vdW-DF3-opt2 predicts that the (10-10) surface of YAgAl in P-62m (6.2 Å film) (remark: doubtful: it includes the strain energy of another functional's geometry) has a surface energy of 1.5 J/m².
HSE06 hybrid DFT predicts that the (101) face of Hf4GeSi in P4/mcc, No. 124 (6.1 Å film) (remark: doubtful: it includes the strain energy of another functional's geometry) has a surface energy of 2.3 J/m².
HSE06 hybrid DFT predicts that the (010) face of Ca3Mg2Ga in Cmmm, No. 65 (16.1 Å film) (remark: doubtful: it includes the strain energy of another functional's geometry) has a surface energy of 0.6 J/m².
GGA-PBEsol gives the (100) face of CrRu2 in Pnma, No. 62 (5.1 Å film) a surface energy of 3.2 J/m².
HSE06 hybrid DFT predicts that the (110) face of LaScPd2 in P4/mmm, No. 123 (11.9 Å film) (remark: doubtful: it includes the strain energy of another functional's geometry) has a surface energy of 0.9 J/m².
DFT-LDA gives the (11-20) face of Ba3Ca in P-6m2, No. 187 (8.4 Å film) (remark: doubtful: it includes the strain energy of another functional's geometry) a surface energy of 0.4 J/m².
WC predicts that the (110) surface of Zr3AlN in Cmcm (12.8 Å film) (remark: doubtful: it includes the strain energy of another functional's geometry) has a surface energy of 2.3 J/m².
HSE06 hybrid DFT gives the (101) surface of ScTiP in P4/nmm (13.1 Å film) (remark: doubtful: it includes the strain energy of another functional's geometry) a surface energy of 2.2 J/m².
r2SCAN meta-GGA predicts that the (110) face of Rh4CoGa5 in P4/mmm, No. 123 (4.2 Å film) (remark: doubtful) has a surface energy of 1.6 J/m².
HSE06 hybrid DFT predicts that the (010) face of R-diniobium pentoxide (5.7 Å film) has a surface energy of 0.7 J/m².
PET-OMat-S (machine-learned potential) gives the (010) surface of Cu2CdGeSe4 in Pmn21 (13.7 Å film) a surface energy of 0.4 J/m².
LDA (VWN) gives the (010) face of Y2SSe2 in Immm, No. 71 (11.2 Å film) (remark: doubtful: it includes the strain energy of another functional's geometry) a surface energy of 0.5 J/m².